Compound  System  Method  Remark  Log10 of the uptake rate on Mo(110) over that on SiO2 (250 °C)
clean (110) surface of molybdenum in comparison with amorphous SiO2 bearing 4.1 OH per square nanometer  initial uptake of MoO2Cl2 after the inhibitor bis(dimethylamino)dimethylsilane (100 Pa; a full layer wherever it stays), under 10 Pa of precursor  transition-state theory on rev-vdW-DF2//r2SCAN+rVV10 (no better than guessing on published processes)  this method missed its lab check on sticking probabilities; first steps on ideal surfaces, not a film's selectivity; one patch of a glass that a learned potential made; the slab has a lower form; this approach missed its lab check on selectivity; uptake on Mo(110) is rough  6.5